First-principles data

formula; symmetry; system; functional; remark; result; experimental value
Hf3SSe4Te; P3m1; -; PBE+D3(BJ); -; "lattice constant a 3.714 Å; c 18.45 Å"; -
LuSc2N3; C2/m, No. 12; Ba_Lu, 1 in 5; SevenNet-l3i5+D3(BJ) (machine-learned potential); -; ΔE_sub 6.7 eV; -
Ga3AlP3As(010) surface; Cm, No. 8; 7.9 Å film; DFT-PBE; -; calculated direct gap Eg,dir 1.648 eV; -
Ti3Nb; I4/mmm, No. 139; -; DFT-PBEsol; doubtful; average Fermi velocity 2.333 10⁵ m/s; -
γ-HAlO2; Cmc2_1, No. 36; neutral Vac_H, under +0.8% of biaxial strain in the (010) plane, 32-atom cell, from the pure elements; PBE+D3(BJ); -; formation energy 3.1 eV; -
MnCo(110) surface; Pm-3m, No. 221; 4.0 Å film; DFT-PBEsol; -; "electronic DOS in a window of about ±0.2 eV centered on the Fermi energy 1.608 states/eV per atom; DOS spin polarization near EF 39.81 %; largest single-site spin moment (m_max) 2.807 μB"; -
TaCr2; P63/mmc; -; DFT-PBEsol; -; "lattice constant a 4.839 Å; c 7.965 Å"; a = 4.925, c = 8.062 Å (MgZn2 type (C14), high-temperature form)
Mn3CuAs2; P4mm, No. 99; -; DFT (LDA); doubtful: it includes the strain energy of another functional's geometry; ΔHf 0.0 eV/atom; -